Calculated properties

At the DFT-HSE06 level, V_O with 2 added H near the a-HfO₂/a-In₃GaZn₂O₈ interface (depth in a-HfO₂ = 0.1 Å, relative to interface 1) (remark: one site in one model; one charge is only metastable; the passivant doesn't stay bonded at the defect; a nearby site is lower; a lower state of another sort isn't counted; this method missed its lab check) shows a thermodynamic charge-state transition energy (+4/+2) measured from the valence band top of amorphous In₃GaZn₂O₈ of 2.38 eV.